Calculated properties

1. Fe9Ge [C2/m]: MACE-MPA-0 (machine-learned potential) G_VRH 89.80 GPa, Young's modulus (Voigt–Reuss–Hill average) 233.8 GPa, Poisson's ratio (Hill) 0.301, longitudinal wave velocity of the polycrystalline aggregate 6.295 km/s, vt (polycrystal) 3.356 km/s, elastic Debye temperature θD 487.8 K
2. NbRu5NiAl5 [I-4m2], neutral Al vacancy (site 1 of 3), 24-atom cell, from the pure elements: r²SCAN+SOC (remark: doubtful: it includes the strain energy of another functional's geometry) E_f 5.02 eV
3. Na2ZrGe2O7 [P-1], F_O defect (site 4 of 7), 1 of 14 replaced: HSE12 computed width of the largest electronic gap close to EF 2.446 eV, computed gap between the highest occupied and lowest unoccupied levels 2.424 eV, net spin magnetisation per cell 1 μB
4. KCuTe (11-20) [P6_3/mmc], film thickness 4.4 Å: HSE06 ionisation energy 4.61 eV
5. Y2ScN3 [Immm], (010) surface, 7.1 Å film: HISS (remark: doubtful: it includes the strain energy of another functional's geometry) surface energy γ 1.18 J m⁻²
6. ordered Sn0.25Ge0.75Se0.75Te0.25 [Cm]: HSE06 (remark: doubtful: the cells may differ in a second way, such as a distortion that only some of them made, so their differences needn't come from the stated change) computed E_gap 0.41 eV
7. KAgF5 (100) [C2/m], film thickness 8.5 Å: r²SCAN+D3(BJ) density of states within about 0.2 eV of the Fermi energy 0.068 states/eV per atom
8. ZrWMo2S8 [P-6m2]: HSE06 density of states within about 0.4 eV of the Fermi energy 0.106 states/eV per atom
9. Sc3NiC4 [Immm]: MACE-MPA-0 (machine-learned potential) volume 11.1 A^3/atom
10. VFe2Pt3, (110) film, about 8 Å thick ({110} on the underlying tetragonal axes), with Os for the outermost Fe: PBEsol+DMFT largest local d moment surviving at long times in the paramagnet 2.101 μB, largest instantaneous d-electron local moment 2.535 μB
11. KLaNb2O6 (100) [I-42m], film thickness 8.5 Å: GGA-PBEsol density of states within about 0.2 eV of the Fermi energy 0.339 states/eV per atom
12. TiFePt14 [P4/mmm], neutral V_Pt defect (site 4 of 5), cell size N_atoms = 32: GGA-PBEsol density of states within about 0.4 eV of the Fermi energy 1.019 states/eV per atom, DOS spin polarization near EF -0.98 %, net spin magnetisation per cell 8.354 μB, maximum site-projected spin moment 3.230 μB
13. GaSiO3 [P-31m]: GGA-PBEsol computed E_gap 3.77 eV
14. SrHfCu4Al2 [P-6m2], Au substituting for Cu (7-fold site), 1 in 16: HSE06 density of states within about 0.4 eV of the Fermi energy 0.353 states/eV per atom
15. LaPd2Ga (11-20) [P6_3/mmc], film thickness 11.0 Å: HSE06 (remark: doubtful: it includes the strain energy of another functional's geometry) surface energy γ 1.11 J m⁻²
16. LaAg3Sb2 [P-3m1], neutral La_Ag defect (6-fold site), 36-atom supercell, referenced to the pure elements: LDA (remark: doubtful: it includes the strain energy of another functional's geometry) E_f -1.56 eV